- LiAl16Te8S16 (Cm), (201) surface: r2SCAN surface energy per unit area 0.5 J/m²
- orthorhombic YHO (Pnma, no. 62): r2SCAN crystallographic density Dx 4.69 g/cc, signed distance to the hull of all other phases (positive above) -29 meV per atom, cohesive energy Ec 5.59 eV atom⁻¹